Calculated properties

[RPBE//rev-vdW-DF2] surface reaction MoF(ads) → Mo(ads) + F(ads) on Si-terminated t-MoSi2(112), t = tetragonal (remark: this method puts whole depositions too far uphill): reaction energy (each species adsorbed separately) = 0.11 eV
[RPBE//rev-vdW-DF2] dissociation of adsorbed Rh(PF3) into adsorbed Rh and adsorbed PF3 on the mixed Al/Rh-terminated RhAl(110) surface (remark: this method puts whole depositions too far uphill): reaction energy (each species adsorbed separately) = 0.07 eV
[optB88-vdW//rev-vdW-DF2] the reaction Ni(iPr-amd)* → Ni(CH3CH(CH3)NC(CH2)NCH(CH3)CH3)* + H* on Si-terminated NiSi2(111), iPr-amd: N,N'-diisopropylacetamidinate (remark: this method puts whole depositions too far uphill): reaction energy (each species adsorbed separately) = 0.76 eV
[r²SCAN+rVV10] bare Cu(111) slab, reaction TiBr4 → TiBr3* + Br*, in-plane cell area 0.88 nm² (remark: not checked against measurements): reaction energy (from the separated reactants to the adsorbed products) = -1.98 eV
[rev-vdW-DF2//r²SCAN+rVV10] Rh(111) with 4.0×10¹⁴ Cl/cm² on its terrace, etch step *RhCl2 + *Cl → RhCl3(g) (the Rh is an adatom, and takes Cl from the terrace), 0.99 nm² slab cell (remark: not checked against measurements; its electronic state is in doubt; r2SCAN+rVV10's magnetism here may be an artefact): reaction energy (to the adsorbed products, before desorption) = 0.20 eV, reaction energy (to the adsorbed product in its lowest form found) = -0.04 eV
[optB88-vdW//rev-vdW-DF2] elementary step cyclo[CH2CH2CH2CHCH2CH2CHCH]* → 1,5-COD* + H* over Ir(211), cod: 1,5-cyclooctadiene (remark: not checked against measurements): reaction energy (each species adsorbed separately) = -0.70 eV
[RPBE//r²SCAN+rVV10] fluorinated α-Al2O3(0001), with 15.3 F per nm², ligand transfer F* + CCl4 → Cl* + CFCl3, which hands Cl to a top Al atom (originally bonded to 3 O and 3 F), 1.37 nm² cell (remark: not checked against measurements; a surface atom is also pulled from its site; the product has a lower form): reaction energy (from the separated reactants to the separated products) = 1.74 eV, desorption energy of the gaseous product = -0.27 eV
[r²SCAN+rVV10//rev-vdW-DF2] dissociation step *SiBr2CH3 → *CH3 + *SiBr2 on the (110) facet of Mo (remark: not checked against measurements): reaction energy (each species adsorbed separately) = -1.69 eV